Computed values

Calculations on In2NAs (No. 115) with DFT (PBEsol) yield a transverse speed of sound in a polycrystal of 2.045 km/s and an elastic Debye temperature of 247.8 K. Calculations on the zirconium molybdenum titanium silicide ZrMoTi2Si4 (No. 47) with DFT (PBEsol) yield a formation energy of -0.48 eV/atom. Calculations on InSbCl3I3 (No. 143) (in the BiSbCl3I3 lattice) with PBE+D3(BJ) yield a lowest optical phonon at the zone centre (negative if imaginary) of 44.44 cm⁻¹, a mean electronic relative permittivity of 4.819 and a long-wavelength refractive index (mean over directions) of 2.195. Calculations on Cd2AsCl (No. 156) (uniaxially strained by -1% along [0001]) with DFT (PBEsol) yield a lattice constant a of 4.441 Å, a lattice constant c of 6.689 Å, a density of 4.872 g/cm³, a mean distance to the nearest neighbour of 2.603 Å, a shortest distance from Cd to its first shell of neighbours of 2.537 Å and a longest distance from Cd to its first shell of neighbours of 2.768 Å.